Simulation summary

compound, space group, functional, remark, magnetic moment per atom [μ_B/atom]
tetragonal CoPdSe2, "P42/mmc, no. 131", DFT-PBEsol, -, 0.0
rhombohedral Cu3FeRh4O9, "R3m, no. 160", r2SCAN+U, the magnetic order is undecided, 0.0
tetragonal WBi3, "P4/nmm, no. 129", r2SCAN+rVV10, -, 0.0
cubic gallium monoarsenide, -, DFT (r2SCAN), -, 0.0
orthorhombic AlTi3N5, "Pbam, no. 55", DFT (r2SCAN), -, 0.0
Si6B7P7H36, R3, DFT (r2SCAN), -, 0.0
BaAgCuTiSe4, I-4, DFT (r2SCAN), -, 0.0
BaMgAsF, R-3m, r2SCAN+rVV10, -, 0.0